{"compound": "LaNi2BiC", "space_group": "Cmcm", "method": "vdW-DF2", "volume [Å3/atom]": 20.4}
{"compound": "La2AlGaO6", "space_group": "R-3", "method": "GGA-PBEsol", "volume [Å3/atom]": 11.2}